- AlMe3 adsorbed on bare wurtzite ZnO(10-10), coverage 0.75 per nm², intact: r2SCAN+rVV10 (remark: at best metastable, as a reacted form is lower in r2SCAN+rVV10) d_min(C_ads-Zn_surf) 2.07 Å, d_min(Al_ads-O_surf) 1.81 Å, largest adsorption-induced change in Al-C bond length 0.272 Å